Calculated properties

We ran DFT-r2SCAN on Sr2Mg5Si3 (P4mm) and found that its reflectance at 589 nm is 47.51 %, its refractive index at 589 nm is 3.950, its extinction coefficient at 589 nm is 2.366, its refractive index at 193 nm is 0.636 and its extinction coefficient at 193 nm is 1.849.
When Cr4BC (I422) (ε_biax = +1.6% in the (001) plane) is calculated with DFT-r2SCAN, the strain normal to the (001) plane is -1.401 %.
We ran DFT-PBEsol on Ni2CuPb (Pmmn) and found that its formation energy is 0.1 eV per atom.
We ran DFT-PBEsol on Sc2InSe (P63/mmc) and found that its lowest optical phonon at the zone centre (negative if imaginary) is 64.50 cm⁻¹.
When Zn2InSb2 (P-3m1) is calculated with DFT-PBEsol, the volume is 24 Å³ per atom.
When SnHg3Se2Te2 (Cmm2) is calculated with DFT-PBEsol, the lowest optical phonon at the zone centre (negative if imaginary) is 14.49 cm⁻¹.
We ran DFT-PBEsol on Hf3Zr3PdSb2 (P-62m) and found that its volume is 21 Å³ per atom.
When Cr4AgZnSe8 (F-43m) is calculated with PBEsol+SOC, the density of states within about 0.4 eV of the Fermi level is 0.322 states/eV per atom, the largest spin moment on one atom is 2.908 μB and the largest orbital moment on one atom, in size is 0.012 μB.
We ran LAK on TlPbBr3 (Pm-3m) (remark: doubtful: it includes the strain energy of another functional's geometry) and found that its energy relative to the Pnma structure is 126.8 meV/atom.
We ran TASK on Ge2HgS2Te (P-3m1) and found that its computed band gap is 0.0 eV.
We ran WC on zinc-blende beryllium selenide (F-43m) (ε_biax = -3% in the (111) plane) and found that its volume is 16 Å³ per atom.
We ran DFT-PBEsol on La3Mg4Y (P4/mmm) and found that its shear modulus (Hill average) is 22.51 GPa, its Young's modulus (Hill average) is 56.48 GPa, its elastic constant C11 is 49.66 GPa, its elastic constant C12 is 32.89 GPa, its elastic constant C13 is 32.44 GPa and its elastic constant C33 is 50.19 GPa.